First-principles data

Q: What does r2SCAN give for the Si(i) defect in Ta3AlC [Cmcm]?
A: The change of the cell's net moment with one Si atom added is 0.00 μB.

Q: What does r2SCAN give for the Si(i) defect in Sc2Zn3Ga3 [Pmmm]?
A: The change of the cell's net moment with one Si atom added is 0.00 μB.

Q: What does r2SCAN give for interstitial Si in Ni4B3 [C2/c]?
A: The change of the cell's net moment with one Si atom added is 0.00 μB.

Q: What does r2SCAN give for the Si(i) defect in Zr3PbO [Cmcm]?
A: The change of the cell's net moment with one Si atom added is 0.00 μB.